Simulation summary

Within PBEsol ΔSCF on r2SCAN+rVV10 geometries, an S atom (bonded to O and Hf of the surface) of adsorbed atomic S on (-111)-oriented monoclinic HfO2 after surface hydroxylation (2.3 × 10¹⁴ terminal and 2.3 × 10¹⁴ bridging OH groups/cm²) (surface coverage 0.76 nm⁻²) (remark: not checked against measurements; a bond of the surface opens) is found to have a core-level S 2p3/2 binding-energy shift (relative to S bonded to 2 H in gaseous H2S) of -2.64 eV.